First-principles data

| crystal | space group | case | theory | remark | result |
|---|---|---|---|---|---|
| LiSmCu2P2 | P-3m1 | electrons | r²SCAN+SOC | The undoped crystal's own electrons and holes change the coefficient by 10 μV/K or more up to 10²⁰ per cm³ at 300 K, up to 10²¹ at 600 K and up to 10²¹ at 900 K, and the second set's often at heavier doping and lower temperature too. Those values hang on the overlap, and on giving electrons and holes the same relaxation time. r2SCAN can close a real gap. In the DFT code and without spin-orbit coupling, HSE06 gives these bands no gap | Seebeck coefficient at 600 K (doping 1e+18 per cm³) -6 μV/K; Seebeck coefficient at 600 K (doping 1e+19 per cm³) -6 μV/K; Seebeck coefficient at 600 K (doping 1e+20 per cm³) -8 μV/K; Seebeck coefficient at 600 K (doping 1e+21 per cm³) -19 μV/K |
| Ta2Sr4O9 | No. 176 | hole transport | r²SCAN+SOC | The holes are so heavy that they may hop rather than move in bands, which the calculation assumes | Seebeck coefficient at 600 K (doping 1e+18 per cm³) 802 μV/K; Seebeck coefficient at 600 K (doping 1e+19 per cm³) 603 μV/K; Seebeck coefficient at 600 K (doping 1e+20 per cm³) 405 μV/K; Seebeck coefficient at 600 K (doping 1e+21 per cm³) 205 μV/K |
| AlIn2AsSe3 | No. 8 | negative charge carriers (e⁻) | HSE06+SOC | - | Seebeck coefficient at 600 K (doping 1e+18 per cm³) -349 μV/K; Seebeck coefficient at 600 K (doping 1e+19 per cm³) -167 μV/K; Seebeck coefficient at 600 K (doping 1e+20 per cm³) -60 μV/K |
| LiUO2(AsO4)·4H2O | No. 85 | negative charge carriers (e⁻) | r²SCAN+SOC | The electrons are so heavy that they may hop rather than move in bands, which the calculation assumes | Seebeck coefficient at 600 K (doping 1e+18 per cm³) -890 μV/K; Seebeck coefficient at 600 K (doping 1e+19 per cm³) -692 μV/K; Seebeck coefficient at 600 K (doping 1e+20 per cm³) -494 μV/K; Seebeck coefficient at 600 K (doping 1e+21 per cm³) -299 μV/K |
| ZnH2Se2O8 | No. 14 | negative charge carriers (e⁻) | r²SCAN+SOC | - | Seebeck coefficient at 600 K (doping 1e+18 per cm³) -505 μV/K; Seebeck coefficient at 600 K (doping 1e+19 per cm³) -309 μV/K; Seebeck coefficient at 600 K (doping 1e+20 per cm³) -133 μV/K |
| SrGeO3 | Pm-3m | holes | HSE06+SOC | - | Seebeck coefficient at 600 K (doping 1e+18 per cm³) 787 μV/K; Seebeck coefficient at 600 K (doping 1e+19 per cm³) 589 μV/K; Seebeck coefficient at 600 K (doping 1e+20 per cm³) 391 μV/K; Seebeck coefficient at 600 K (doping 1e+21 per cm³) 200 μV/K |
| ZnSeO3 | Pnma | electrons | r²SCAN+SOC | - | Seebeck coefficient at 600 K (doping 1e+18 per cm³) -690 μV/K; Seebeck coefficient at 600 K (doping 1e+19 per cm³) -492 μV/K; Seebeck coefficient at 600 K (doping 1e+20 per cm³) -298 μV/K; Seebeck coefficient at 600 K (doping 1e+21 per cm³) -128 μV/K |
| Al2BaSi2 | No. 62 | negative charge carriers (e⁻) | HSE06+SOC | - | Seebeck coefficient at 600 K (doping 1e+18 per cm³) -5 μV/K; Seebeck coefficient at 600 K (doping 1e+19 per cm³) -8 μV/K; Seebeck coefficient at 600 K (doping 1e+20 per cm³) -40 μV/K; Seebeck coefficient at 600 K (doping 1e+21 per cm³) -30 μV/K |